formula  symmetry  method  remark  net moment [μB/atom]
Na₂C₆O  P3̄m1  r2SCAN+rVV10  the magnetic order is undecided  0.01
AsOCl3  P21/m  r2SCAN+D4  -  0.00
Rb3As7  R3m  HSEsol  -  0.00
Yb₂Ta₃Ge₄  P2₁/c  DFT (r2SCAN)  -  0.00
rock-salt cadmium telluride  Fm3̄m  hybrid DFT (HSE06)  -  0.00
cubic K₂LiAlF₆  Fm3̄m  DFT (r2SCAN)  -  0.00
K₃Sr₂Bi₃Se₈  R3̄m  r2SCAN+rVV10  -  0.00
Li₄EuNbN₄  P2/m  DFT (r2SCAN)  -  0.00
Pd₂(OH)F₃  P2₁  DFT (r2SCAN)  -  0.00
PrHBr₂  P6₃/mmc  DFT-PBE  4f moments left out  0.00
Mn₂RuO₄  P4₁  DFT (r2SCAN)  -  0.00
HfGeSe  P4/nmm  DFT-PBE  -  0.00
CsNa₅S₃  P4/nmm  DFT (r2SCAN)  -  0.00
zinc aluminum telluride  Pc  DFT (r2SCAN)  -  0.00
zirconium disulfide  P4₂/nmc  optB86b-vdW  -  0.00
GeTe  P213  HSEsol  -  0.00
K₂TiAt₆  P4/mnc  r2SCAN+rVV10  -  0.00
AgTe₃I  Pmna  r2SCAN+rVV10  -  0.00
Eu₂ZnO₂Cl₄  P4̄m2  DFT (r2SCAN)  the magnetic order is undecided  1.33
B1 potassium hydride  -  DFT (r2SCAN)  -  0.00
PO₂  Cmc2₁  r2SCAN+rVV10  -  0.00
ordered Na₀.₅Li₀.₅Cl  P4/nmm  r2SCAN0  -  0.00
Ti₃Pt₃Al₂  Cmcm  DFT (r2SCAN)  -  0.21
BaGa₂SnSe₆  C2/c  r2SCAN+rVV10  -  0.00
Ba₃ScS₄Br  I4/mcm  DFT-PBE  -  0.00
ZnAlSbTe  Pmm2  HSEsol  -  0.00
WMoO6  Pca21  r2SCAN+U  -  0.00
Ti₄SiC₃ MAX phase  -  DFT-PBE  -  0.00
Yb₃Ni₂Si₂  R3̄m  DFT (r2SCAN)  -  0.07
CsTl₄BrF₄  Cmmm  r2SCAN+rVV10  -  0.00
Fe3Co4Al  P4/mmm  DFT (r2SCAN)  -  1.87
KNb₃O₄N₂  Amm2  r2SCAN+rVV10  -  0.20